Computed values

Crystal & System & Method & Remark & Result \\
\hline
elementary step cyclo[CCH(O)CH2CH2CCHCHCH2]* + O* -> cyclo[CCH(O)CH2CH2CCHCHCH]* + OH* on the Rh(100) surface & - & harmonic transition-state theory on r2SCAN+rVV10//rev-vdW-DF2 & the same calculation in rev-vdW-DF2 missed its lab check on barriers & log10(k_f/s⁻¹) at 200 °C, per site at unit coverages 1.5; log10(k_f/s⁻¹) at 300 °C, per site at unit coverages 3.5; log10(k_f/s⁻¹) at 400 °C, per site at unit coverages 4.9; log₁₀(k_−1/s⁻¹), reverse step, per site with θ = 1 for each reacting adsorbate, T = 300 °C 0.6 \\
the reaction Ru(EtCp)(dmpd)* → Ru(CH3C(CH)CHC(CH2)CH3)(EtCp)* + H* on Ru(10-15) precovered with 5.9 NH per nm² & 1.69 nm² cell, dmpd: 2,4-dimethylpentadienyl & harmonic transition-state theory on RPBE//rev-vdW-DF2 & the layer rearranges into a higher form than its reference, and a lower one may exist; the search may have missed a lower arrangement of the layer; may be too fast, as any rise to the separated fragments isn't counted; the reactant is unbound in this method, so this means little & log10 k_fwd (s⁻¹) at 200 °C 12.0; log10 k_fwd (s⁻¹) at 300 °C 12.2; log10 k_fwd (s⁻¹) at 400 °C 12.4 \\
the reaction Al(CH3CH(CH2)CH3)Cl* → Al(CH3CH(CH2)CH3)* + Cl* on Al-terminated NiAl(100) & - & harmonic transition-state theory on r2SCAN+rVV10//rev-vdW-DF2 & the same calculation in rev-vdW-DF2 missed its lab check on barriers & log10 k_fwd (s⁻¹) at 200 °C 10.9; log10 k_fwd (s⁻¹) at 300 °C 11.2; log10 k_fwd (s⁻¹) at 400 °C 11.4; log₁₀(k_−1/s⁻¹), reverse step, per site with θ = 1 for each reacting adsorbate, T = 300 °C 6.1 \\
elementary step CH3N* + * → CH2N* + H* on Ni2Al3(10-11) with Al termination & - & harmonic transition-state theory on optB88-vdW//rev-vdW-DF2 & the same calculation in rev-vdW-DF2 missed its lab check on barriers & log10 k_fwd (s⁻¹) at 200 °C 5.8; log10 k_fwd (s⁻¹) at 300 °C 7.0; log10 k_fwd (s⁻¹) at 400 °C 7.9; log₁₀(k_−1/s⁻¹), reverse step, per site with θ = 1 for each reacting adsorbate, T = 300 °C 5.9 \\
O transfer to the surface (MoO2Cl2* → MoOCl2* + O*) on the Si-terminated (112) slab of tetragonal MoSi2 with a preadsorbed Cl layer of 4.8 atoms nm⁻² & supercell area of 1.24 nm² & harmonic transition-state theory on r2SCAN+rVV10//rev-vdW-DF2 & the same calculation in rev-vdW-DF2 missed its lab check on clean surfaces' barriers; the surface itself rearranges; the layer rearranges into a higher form than its reference, and a lower one may exist; the saddle has no imaginary mode on a rigid slab; may be too fast, as any rise to the separated fragments isn't counted & log10 k_fwd (s⁻¹) at 200 °C 9.6; log10 k_fwd (s⁻¹) at 300 °C 10.1; log10 k_fwd (s⁻¹) at 400 °C 10.5 \\
reaction Ni(tmeda)Cl2* + O* → Ni(CH3N(CH3)CH2CHN(CH3)CH3)Cl2* + OH* on Ni(111) & tmeda: tetramethylethylenediamine & harmonic transition-state theory on optB88-vdW//rev-vdW-DF2 & the same calculation in rev-vdW-DF2 missed its lab check on barriers; the barrier may be far too high, as the path may not begin at the reactant's lowest pose; only an estimate, as no saddle converged & log10(k_f/s⁻¹) at 200 °C, per site at unit coverages -6.7; log10(k_f/s⁻¹) at 300 °C, per site at unit coverages -3.4; log10(k_f/s⁻¹) at 400 °C, per site at unit coverages -1.0; log₁₀(k_−1/s⁻¹), reverse step, per site with θ = 1 for each reacting adsorbate, T = 300 °C -7.4 \\
the reaction Al(dmap)Cl* → Al(dmap)* + Cl* on Al/Cu-terminated η2-CuAl(001) (axes b < c < a) & dmap: 1-dimethylamino-2-propoxide & harmonic transition-state theory on rev-vdW-DF2 & this method missed its lab check on barriers; the saddle has no imaginary mode on a rigid slab & log10 k_fwd (s⁻¹) at 200 °C 7.8; log10 k_fwd (s⁻¹) at 300 °C 8.6; log10 k_fwd (s⁻¹) at 400 °C 9.1; log₁₀(k_−1/s⁻¹), reverse step, per site with θ = 1 for each reacting adsorbate, T = 300 °C 9.5 \\
reaction HCl* → Cl* + H* on Si-terminated IrSi(011) (axes b < a < c) precovered with 8.9 Cl per nm² & supercell area of 1.57 nm² & harmonic transition-state theory on optB88-vdW//rev-vdW-DF2 & the same calculation in rev-vdW-DF2 missed its lab check on clean surfaces' barriers & log10 k_fwd (s⁻¹) at 200 °C 8.3; log10 k_fwd (s⁻¹) at 300 °C 8.8; log10 k_fwd (s⁻¹) at 400 °C 9.1; log₁₀(k_−1/s⁻¹), reverse step, per site with θ = 1 for each reacting adsorbate, T = 300 °C 5.6 \\
AlH3Cl* → AlH2Cl* + H* on Mo(110) & - & harmonic transition-state theory on r2SCAN+rVV10//rev-vdW-DF2 & the same calculation in rev-vdW-DF2 missed its lab check on barriers; a bond is so stretched that an adsorbate may be little more than its pieces; the path may not begin at the reactant's pose; no saddle was found on the path & log10 k_fwd (s⁻¹) at 200 °C 11.8; log10 k_fwd (s⁻¹) at 300 °C 12.0; log10 k_fwd (s⁻¹) at 400 °C 12.1 \\
reaction HI* → H* + I* on Al/Cu-terminated θ-CuAl2(101) & - & harmonic transition-state theory on RPBE//rev-vdW-DF2 & the saddle is mainly another motion than the bond's breaking & log10 k_fwd (s⁻¹) at 200 °C 12.6; log10 k_fwd (s⁻¹) at 300 °C 12.7; log10 k_fwd (s⁻¹) at 400 °C 12.7; log₁₀(k_−1/s⁻¹), reverse step, per site with θ = 1 for each reacting adsorbate, T = 300 °C -0.3; log10 of the reactive sticking probability at 300 °C -2.7 \\
SiH2I2* → SiHI2* + H* on Cl-precovered, Si-terminated CoSi2(111) (9.0 Cl/nm²) & supercell area of 1.12 nm² & harmonic transition-state theory on RPBE//rev-vdW-DF2 & the surface itself rearranges; the layer rearranges into a higher form than its reference, and a lower one may exist; may include a further rebuilding of the surface; the reactant is unbound in this method, so this means little & log10 k_fwd (s⁻¹) at 200 °C -20.3; log10 k_fwd (s⁻¹) at 300 °C -14.5; log10 k_fwd (s⁻¹) at 400 °C -10.4 \\
the reaction Ti(N(CH3)2)2Cl2* → Ti(N(CH3)2)2Cl* + Cl* on Si-terminated C54-TiSi2(111) precovered with 8.8 Cl per nm² & 1.36 nm² cell & harmonic transition-state theory on r2SCAN+rVV10//rev-vdW-DF2 & the same calculation in rev-vdW-DF2 missed its lab check on clean surfaces' barriers; the surface itself rearranges; the layer rearranges into a lower form than its reference; the barrier may be too high, as the path starts above the reactants' lowest state; the saddle has no imaginary mode on a rigid slab; counts from the reactant's rearranged layer; the top may be too high, as its layer is in a higher form than the reactant's; the search may have missed a lower arrangement of the layer; may include a further rebuilding of the surface; may be too fast, as any rise to the separated fragments isn't counted & log10 k_fwd (s⁻¹) at 200 °C -12.1; log10 k_fwd (s⁻¹) at 300 °C -8.1; log10 k_fwd (s⁻¹) at 400 °C -5.3 \\